## tetragonal CsCuSi$_{2}$ (space group P4$_{2}$/mmc)
GGA-PBEsol results
remark: without LO-TO splitting
top optical phonon: 696 cm⁻¹